formula & symmetry & case & method & remark & quadrupole coupling eQVzz/h of ⁹¹Zr [MHz] & net spin on the atom (in its Voronoi cell) [electrons] \\
\hline
monoclinic ZrO2 & P21/c, no. 14 & defect pair of a Ge-on-Zr substitution and a Si-on-Zr substitution, charge -1, spin 1/2, about C1 symmetry, nucleus: Zr with 7 O at 2.05 to 2.27 Å, 3.64 Å from the atom with the most spin & PBEsol on HSE06 geometries & this charge is never the stable one & -19.8 & 0.011 \\